First-principles data

| Formula | Symmetry | Case | Functional | Remark | Result |
|---|---|---|---|---|---|
| decomposition of adsorbed Mo((CH3)3CN)2 to adsorbed Mo((CH3)3CN) and adsorbed (CH3)3CN on the (111) surface of molybdenum | - | - | RPBE//rev-vdW-DF2 | - | activation barrier from the adsorbed reactant 1.29 eV |
| α-quartz SiO2(0001) with 9.7 Q2 silanols (OH groups) per nm² | - | etch step (*O)2Si(OH)2 + HF(g) + NH3(g) → (*O)SiF(OH)2 + *OH + NH3(g) (HF breaking the Si-O back bond, with NH3 as the proton's relay), 1.44 nm² surface cell | rev-vdW-DF2//r2SCAN+rVV10 | not checked against measurements | co-adsorption energy of both molecules before reaction (negative if bound) -1.21 eV; reaction energy (from the separated reactants to the separated products) 0.59 eV; reaction energy (from the separated reactants to the separated products, at the best site found) -0.18 eV; reaction energy (from the separated reactants to the adsorbed products, before desorption) 0.03 eV |
| gaseous GaCl(NEtMe) | - | name: chloro(ethylmethylamido)gallium | binary-encounter-Bethe (BEB) theory on Hartree-Fock orbitals with an ωB97M-V threshold | not checked against measurements | total electron-impact ionization cross section at 10 eV 0.251 Å²; total electron-impact ionization cross section at 12 eV 0.731 Å²; total electron-impact ionization cross section at 15 eV 2.27 Å²; total electron-impact ionization cross section at 20 eV 5.80 Å²; total electron-impact ionization cross section at 30 eV 10.9 Å²; total electron-impact ionization cross section at 50 eV 15.1 Å² |
| AgTe3 | Im-3m | r2SCAN-optimized geometry | r2SCAN with spin–orbit coupling | without dispersion, so weakly bound layers or chains may lie too far apart; the lattice has imaginary phonons at 295 K in one or more functionals | mean Fermi velocity 10.6 ×10⁵ m/s |
| OZn | P6_3mc | substitutional Al solute on the Zn site at the (0001) deformation fault (I2), charge state +1 | PBEsol on r2SCAN geometries | not checked against measurements | segregation energy (on the site nearest the fault plane, negative if bound, from the side of the polar fault on which the guest's energy is lower) 0.122 eV; segregation energy (on the lowest site near the fault, negative if bound, from the side of the polar fault on which the guest's energy is lower) 0.009 eV |
| the reaction Si(CH3)3(OH)* → Si(CH3)3* + OH* on Ru(0001) | - | - | optB88-vdW//rev-vdW-DF2 | the same calculation in rev-vdW-DF2 missed its lab check | activation barrier from the adsorbed reactant 1.14 eV; energy of the transition state relative to the gas-phase reactant 0.16 eV |
| gas-phase dissociative ionization e⁻ + RhCp(CO)(N2) → RhCp(N2)⁺ + CO + 2 e⁻ | - | - | PBE0-D3(BJ)//ωB97X-D3(BJ) | not checked against measurements | thermochemical threshold energy at 0 K 8.79 eV |
| thermal ALD of NiSi2 on Si-terminated NiSi2(111) from NiCp2, then SiCl4, then H2 | - | doses: 10 Pa for 2 s then 100 Pa for 10 s then 100 Pa for 10 s, with 5 s purges | a mean-field microkinetic model on r2SCAN+rVV10//rev-vdW-DF2 (worse than guessing on published processes) | this model missed its lab check; growth from the precursor alone may be false; the model has no sink for the precursor's carbon, so any that stays limits growth; saturation is unsure, as dense layers rebuild the surface; no growth of NiSi2, with solid SiC favoured; that may be false, as this functional puts deposition too far uphill; not yet steady | net Ni growth per cycle (200 °C) 0.027 atoms/nm²; net Si growth per cycle (200 °C) 0.00 atoms/nm² |
| Ru in place of one N atom in the top plane of the TiN(100) surface | - | structural relaxation displaces ruthenium from the site | r2SCAN+rVV10 on rescaled rev-vdW-DF2 geometries | the same calculation in rev-vdW-DF2 missed its lab check on pure metals | substitution energy (Ru taken from solid Ru, N returned to gaseous NH3 minus 3/2 H2) 3.51 eV; segregation energy (from the like site 4.3 Å deep, negative if this site is favored) -4.22 eV |
| amorphous Al2O3 surface with OH at an areal density of 7.2 nm⁻² | - | C atom (bonded to 2 H, N and C) of intact adsorbed BuNH2, areal coverage of 0.90 per square nanometer | HSE06 ΔSCF on r2SCAN+rVV10 geometries | not checked against measurements; one small patch, and a learned potential made the glass; the surface is metastable, as it has a lower form | core-level C 1s binding-energy shift (relative to C bonded to 2 H, N and C in gaseous BuNH2) 0.48 eV |
| the gas-phase reaction AlH3(NEtMe2) + H2O → AlH2(OH)(NEtMe2) + H2 | - | - | ωB97M(2)//PBE0-D3(BJ) | not checked against measurements | reaction enthalpy at 298 K -119.7 kJ/mol |
| RuO4 adsorbed on bare NiSi(010), in the setting Pnma, whose b is the shortest axis | - | coverage 0.89 per nm², intact | r2SCAN+rVV10 | partly dissociated, with a bond stretched by over 18%; the thin slab distorts; the surface is metastable, as it has a lower form; at best metastable, as a reacted form is lower in r2SCAN+rVV10 | deformation energy of the surface 0.54 eV; deformation energy of the adsorbate 8.65 eV; interaction energy of the deformed adsorbate and surface -17.00 eV; nonlocal dispersion term of the adsorption energy -0.47 eV; zero-point energy change on adsorption 0.02 eV; highest harmonic wavenumber of the adsorbate 944 cm-1 |
| β-Si3N4 (0001) facet functionalized with NH2 at 6.0/nm² and NH at 6.0/nm² | - | C atom (bonded to H, O and 2 C; one of 4 alike) of intact adsorbed Hf(OiPr)4, areal coverage of 0.67 per square nanometer | r2SCAN+rVV10 | - | bond length C-H 1.10 Å; bond length C-O 1.41 Å; bond length C-C 1.52 Å; height above the adsorbate-free surface's top heavy atom 3.5 Å |
| the aqueous equilibrium [CrOF4(H2O)] + HF ⇌ [CrF5(OH)] + H2O | - | - | ωB97M-V/SMD//B3LYP-D4 with no outer waters | not checked against measurements, and ωB97M-V/SMD's mean absolute error on binding constants is 8.1 log units | log10 of the equilibrium constant at 25 °C -39.8; standard Gibbs energy of reaction at 25 °C 227.3 kJ/mol |
| cobalt–rubidium neutral-atom pair in isolation | - | lowest-energy state found, with respect to the isolated atoms | scalar-relativistic LDA | not checked against measurements | interaction energy (1.2 Å apart) 37.21 eV; interaction energy (1.3 Å apart) 22.27 eV; interaction energy (1.4 Å apart) 12.91 eV; interaction energy (1.5 Å apart) 7.117 eV; interaction energy (1.6 Å apart) 3.640 eV; interaction energy (1.8 Å apart) 0.508 eV |
| Bernal-stacked bilayer BN in the parallel Ab Bc configuration | - | in-plane lattice strained -4% along both axes, site letters run upward, cations lowercase and anions uppercase | HSE06 on r2SCAN+rVV10 geometries | not checked against measurements | valence band maximum relative to the vacuum above (at K) -6.343 eV; share of the valence band maximum on layer 1 from the bottom 100 %; share of the valence band maximum on layer 2 from the bottom 0.00 % |
| gaseous PdCl⁺ | - | triplet, cation of: palladium monochloride | B2GP-PLYP-D3(BJ)//ωB97X-D3(BJ) | the singlet is spin-contaminated, so the true gap is probably about twice this | electronic energy of the singlet relative to the triplet 0.16 eV |
| bare RuAl(110) | - | surface Al atom (bonded to 6 Ru and 3 Al, and to C and Mo of the adsorbate; level with the adsorbate-free surface's top heavy atom; one of 2 alike) beside intact adsorbed Mo(CO)6, coverage 1.00 per nm² | r2SCAN on r2SCAN+rVV10 geometries | at best metastable, as a reacted form is lower | Bader charge of Al (ground state) 1.88 e; Bader charge of Al (with the core hole, counting its charge) 0.47 e; range of the initial-state Al 2p3/2 shifts over the like atoms (highest less lowest) 0.22 eV |
| amorphous indium gallium zinc oxide with an atomic ratio of In:Ga:Zn = 1:1:2 | - | O atom (bonded to 2 Ga and 1 Zn; to 1 Ga and 2 Zn without the defect; 2.66 Å from the defect) at an O vacancy holding one H (charge -1; as H on metal; the missing O was bonded to 2 In and 2 Zn; nearest metals In at 1.7 Å, Zn at 1.9 Å, Zn at 2.0 Å, Zn at 2.6 Å and Zn at 3.3 Å) | LAK on r2SCAN geometries | such values missed their lab check; a learned potential made the glass; it may ionize in a larger cell; metals trap two of the electrons, and in HSE06 such forms are almost never as stable as charge +1; includes a lasting rearrangement of the glass; the sign means little, as η is near 1 | quadrupole coupling C_Q of ¹⁷O 4.25 MHz |
| gaseous MoCl3Br2 | - | name: dibromotrichloromolybdenum | PBE0-D3(BJ)//ωB97X-D3(BJ) | not checked against measurements; a ground state's spin is unsure | adiabatic ionization energy 8.97 eV |
| Σ29 (520)[001] symmetric tilt grain boundary in CsCl-type RhAl | - | - | LAK + Landauer transport | the same calculation in r2SCAN missed its lab check on pure metals' clean boundaries | specific resistance 4.76 fΩ m²; mean electron reflection probability 67.2 %; Landauer conductance per area 0.1411 ×10¹⁵ S/m² |
| gas-phase reaction Zr(NiPr2)(OMe)3 → ZrH(OMe)3 + iPrN=CMe2 | - | - | CCSD(T)//PBE0-D3(BJ) | not checked against measurements | reaction enthalpy at 298 K 170.5 kJ/mol |
| amorphous indium gallium zinc oxide with an atomic ratio of In:Ga:Zn = 1:2:1 | - | Ga atom (bonded to 5 O; 3.20 Å from the defect) at interstitial H (charge -1; as H on metal; nearest metals Zn at 1.6 Å, Ga at 1.8 Å, In at 3.1 Å, Ga at 3.2 Å and Ga at 3.2 Å) | LAK on r2SCAN geometries | such values missed their lab check; a learned potential made the glass; usually not the lowest form at this charge | quadrupole coupling C_Q of ⁷¹Ga 13.3 MHz |
| amorphous In-Zn mixed oxide with a molar In-to-Zn ratio of 1:1 | - | In atom (with a share of the trapped electrons; neighbours O at 2.17, 2.20, 2.21, 2.21 and 2.37 Å; nearest metal In at 2.87 Å; 4.89 Å from the defect) at interstitial H (charge -1; as a hydroxyl; nearest metals Zn at 2.5 Å, Zn at 2.6 Å, Zn at 2.7 Å, In at 2.8 Å and Zn at 3.0 Å) | LAK ΔSCF on r2SCAN geometries | not checked against measurements; a learned potential made the glass; it may ionize in a larger cell; metals trap two of the electrons, and in HSE06 such forms are almost never as stable as charge +1; includes a lasting rearrangement of the glass; without the cell's charged background, about 0.2 eV higher per unit of positive charge | core-level In 3d binding-energy shift (relative to its element's mean in the defect-free film) -0.77 eV |